Computed values

When Re$_{Nb}$ in trigonal Nb$_{6}$Mg$_{3}$O$_{11}$ (P$\bar{3}$m1) (1 in 12) is calculated with rMS-RPBEl, the theoretical widest band gap in the vicinity of the Fermi level is 0.245 eV and the theoretical E$_{gap}$ (HOMO-LUMO) is 0.245 eV.